## La3NiAg (C2/m)
r²SCAN results
elastic stiffness constant C11: 54.8 GPa
elastic stiffness constant C12: 27.3 GPa
elastic stiffness constant C13: 25.6 GPa
elastic stiffness constant C22: 58.4 GPa
elastic stiffness constant C23: 32.4 GPa
elastic stiffness constant C33: 59.1 GPa

## C₃₀H₂₈S₂ (P1̄)
r²SCAN+rVV10 results
Vzz(S): 18.1 ×10²¹ V/m²
S quadrupolar asymmetry parameter ηQ: 0.82
unsigned quadrupole coupling constant (QCC) of S: 30.3 MHz
highest nuclear quadrupole resonance frequency of sulfur: 16.8 MHz

## Y₃RhIn₅ (P6̄2m)
r²SCAN results
cell volume per atom: 23.9 Å3/atom

## Y2Cu16Zn (R3m)
r²SCAN results
average Bader charge of Y: 1.77 e
average Bader charge of Cu: -0.23 e
average Bader charge of Zn: 0.17 e

## Ta₄W₃Mo₄ (C2/m)
r²SCAN results
bulk resistivity times mean free path along the axis where the product is largest: 13.9 ×10⁻¹⁶ Ω m²

## Fe3Co (Pmma)
r²SCAN results
interband imaginary permittivity ε″ at 3 eV: 16
interband imaginary permittivity ε″ at 5 eV: 5.6

## MnGeO₂ (P2₁)
HSE06 results
calculated band gap: 2.32 eV

## Co3Rh2 (C2/m)
r²SCAN results
plasma frequency ωp: 5.68 eV
rms electron group velocity at EF: 4.27 ×10⁵ m/s
electrical resistivity times electron MFP: 7.68 ×10⁻¹⁶ Ω m²
lowest Drude plasma frequency: 5.37 eV
largest intraband plasma frequency: 6.07 eV
ρλ product along the best axis: 7.40 ×10⁻¹⁶ Ω m²

## Pt₇Zn₁₂ (Pbam)
r²SCAN results
bulk resistivity times mean free path along the axis where the product is largest: 14.6 ×10⁻¹⁶ Ω m²

## BaRh2B2 (I4/mmm)
r²SCAN results
minimum Rh–B interatomic distance: 2.10 Å
minimum Ba–Rh interatomic distance: 3.47 Å

## Ba₃Au₂ (P3̄m1)
r²SCAN results
minimum Ba–Au interatomic distance: 3.39 Å

## As₂S₃ (R3̄m)
r²SCAN+rVV10 results
energy above the convex hull: 100 meV atom⁻¹
atomisation energy per atom: 3.14 eV per atom
volumetric mass density: 4.01 g/cc
observed: As2S3 (orpiment, P21/c): density 3.49 g/cm³ (specific gravity); As2S3 (phase not stated): cohesive energy 3.32 eV per atom (heats of formation)

## PbCdMn₂F₈ (Cmmm)
HSE06 results
calculated direct gap Eg^dir: 4.42 eV
bandgap calculated with spin–orbit coupling (SOC): 4.23 eV

## Cu5AlGe (P4/mmm)
r²SCAN results
elastic stiffness constant C11: 188 GPa
elastic stiffness constant C12: 79.7 GPa
elastic stiffness constant C13: 123 GPa
elastic stiffness constant C33: 154 GPa
elastic stiffness constant C44: 78.4 GPa
elastic stiffness constant C66: 35.8 GPa

## La₂CoSb₄ (P4̄m2), antimony-121 Mössbauer spectra
r²SCAN+rVV10 results
⟨δ⟩ relative to InSb: -0.14 mm/s

## Y₄CuS₂ (Cmcm)
r²SCAN results
elastic stiffness constant C11: 129 GPa
elastic stiffness constant C12: 62.3 GPa
elastic stiffness constant C13: 35.3 GPa
elastic stiffness constant C22: 122 GPa
elastic stiffness constant C23: 48.7 GPa
elastic stiffness constant C33: 140 GPa

## Ba₂Mn₂PO₃F₇ (P2₁/c)
r²SCAN+U results
calculated band gap: 4.28 eV

## Sc₂HfRh₅Si₂ (P4/mbm)
r²SCAN results
average interband ε₂ between 800 and 2500 nm: 28

## Ir3Zn (I4/mmm)
r²SCAN results
free-carrier plasma energy without interband screening: 5.13 eV
minimum principal-axis bare plasma energy ħω_p,min: 4.06 eV
plasmonic figure of merit −ε′/ε″ at 633 nm: 0.13
absorptance averaged over the solar spectrum in the opaque limit: 33 %
visible light transmittance of a 10 nm film: 11 %
spectral extent of optical hyperbolicity: 0.00 eV

## TiCoPdCu (P4mm)
r²SCAN results
bulk modulus B: 167 GPa

## NiAu₂(CN)₈·8H₂O (P1̄)
r²SCAN+rVV10 results
depth of the other spin channel's band edge below the valence band maximum: 0.21 eV
fully spin-polarised energy range at the bottom of the conduction band: 0.12 eV

## SrCmAtO₆ (P3̄1c)
r²SCAN shifted to the HSE06 gap results
refractive index n (λ → ∞): 2.07
electronic part of the relative permittivity (εel): 4.28
index of refraction at 589 nm: 2.35
long-wavelength Δn: 0.254
589 nm birefringence: 0.368
direct optical absorption onset E_onset at 1 μm⁻¹: 2.11 eV

## Mg₂ZnCl₆ (P3̄1m)
r²SCAN + spin-orbit coupling results
valence-band spin splitting: 0.00 meV
valence-band spin-splitting constant: 0.00 eV Å
conduction-band spin splitting: 0.00 meV
k-linear conduction-band spin-splitting coefficient: 0.00 eV Å

## Ta8Nb2Au (C2/m)
r²SCAN results
reflectivity (450 nm): 49 %
reflectivity (550 nm): 57 %
reflectivity (633 nm): 63 %
reflectivity (650 nm): 64 %

## Ba₆Y₂Ga₄O₁₅ (P2/c)
r²SCAN shifted to the HSE06 gap results
refractive index n (λ → ∞): 1.87
electronic part of the relative permittivity (εel): 3.48
index of refraction at 589 nm: 1.90
long-wavelength Δn: 0.026
589 nm birefringence: 0.028
Abbe no.: 42

## Ag₂Ta₂O₇ (Fd3̄m)
r²SCAN results
wavelength of the reflectance dip: 620 nm
reflectivity at the dip wavelength: 7 %

## Hf2MoGa (P4/mmm)
r²SCAN results
5d orbital population per Hf atom (occupied states): 3.0
Hf 5d-band center vs. EF (occupied states): -1.90 eV
4d orbital population per Mo atom (occupied states): 5.4
Mo 4d-band center vs. EF (occupied states): -1.60 eV
4s orbital population per Ga atom (occupied states): 1.1
Ga 4s-band center vs. EF (occupied states): -6.79 eV

## Hf₅TiN₅ (C2/m)
r²SCAN results
bulk resistivity times mean free path along the axis where the product is largest: 21.5 ×10⁻¹⁶ Ω m²

## LaCo₂Si (Cmcm)
r²SCAN results
spectral extent of optical hyperbolicity: 0.00 eV
average interband ε₂ between 800 and 2500 nm: 31

## HgGaSbTe (R3m)
r²SCAN+rVV10 results
absorptance averaged over the solar spectrum in the opaque limit: 60 %
visible light transmittance of a 10 nm film: 34 %
spectral extent of optical hyperbolicity: 0.00 eV
average interband ε₂ between 800 and 2500 nm: 3.9

## Sc₅NiIr₄ (P4/mmm)
r²SCAN results
density of states at the Fermi level: 0.31 per eV per atom

## Ce2SiBr2 (R-3m)
r²SCAN+rVV10 results
magnetic moment: 0.00 μB/atom